First-principles data

* reduced-density amorphous InGaZnO4 (ρ = 5.53 g cm⁻³), O atom (bonded to 2 Ga and 1 Zn at 1.84 to 1.89 Å), defect-free, quenched sample 7: r2SCAN with semicore states (remark: such values missed their lab check; a learned potential made the glass) quadrupole coupling C_Q of ¹⁷O 5.32 MHz
* W (tungsten) (Im-3m, cubic), freestanding 3.02-nm-thick (111)-oriented thin film, 33 atomic layers, 300 K, current along [10-1]: RPBE on rescaled r2SCAN geometries (remark: not checked against measurements) ballistic conductance per width 16.8 G₀/nm, ballistic conductance per cross-sectional area 0.428 ×10¹⁵ S/m², ratio to the bulk's ballistic conductance per area 0.523, ratio to the bulk's conductivity (at the same constant relaxation time) 0.273
* cubic indium oxide, indium–oxygen divacancy (V_In–V_O), charge 0, spin 1/2, on the In site with 6 O at a mean 2.19 Å, about C1 symmetry, nucleus: In with 6 O at 2.13 to 2.25 Å, 2.25 Å from the atom with the most spin: hybrid DFT (HSE06) (remark: this charge is never the stable one; the sign means little, as η is near 1) quadrupole coupling eQVzz/h of ¹¹⁵In 174 MHz, field-gradient asymmetry η 0.99
* TiN(111), with a full layer of O in the places of the next N, and H on one O in three, reaction RuCp2 → C10H9Ru* + H* (by C-H scission; RuCp2 = bis(cyclopentadienyl)ruthenium), 0.93 nm² cell: r2SCAN+rVV10 (remark: this method missed its lab check on barriers; a structure isn't fully relaxed) activation barrier (from the adsorbed state) 3.69 eV, transition-state energy (relative to the separated reactants) 2.73 eV
* C at a (11-24)[1-100] STGB in hcp Ru, interstitial, 3.1 solute atoms per nm²: PBEsol + Landauer transport (remark: the same calculation in r2SCAN missed its lab check on pure metals' clean boundaries; may not be converged) specific resistance added to the clean boundary's -0.137 fΩ m², specific resistance 0.604 fΩ m², mean electron reflection probability 51.4 %, Landauer conductance per area 0.8512 ×10¹⁵ S/m²
* rearrangement of the cyclic adsorbate CCHCHCHCH to adsorbed CHCHCHCHC on the silicon-terminated (011) facet of PtSi in the b < a < c setting: RPBE//rev-vdW-DF2 (remark: not checked against measurements; the surface itself rearranges) reaction energy (each species adsorbed separately) 0.51 eV
* H-doped SnO2 (P42/mnm, 1.56% of O sites substituted, 8.6×10²⁰ cm⁻³), periodic array of neutral dopants, at the undoped r2SCAN lattice, no spin-orbit coupling: HSE06 on r2SCAN geometries (remark: not checked against measurements; the Fermi level is uncertain) Fermi level above the conduction band edge 0.973 eV
* m-zirconia, F-H pair (F_i–H_i), charge +1, spin 1/2, about C1 symmetry, nucleus: O with 3 Zr at 2.07 to 2.18 Å and 1 O at 2.25 Å, 2.25 Å from the atom with the most spin: PBEsol on HSE06 geometries isotropic ¹⁷O hyperfine coupling a -38.0 MHz, axial ¹⁷O hyperfine coupling b (A∥ = a + 2b) -38.2 MHz, quadrupole coupling eQVzz/h of ¹⁷O -3.60 MHz, net spin on the atom (in its Voronoi cell) 0.242 electrons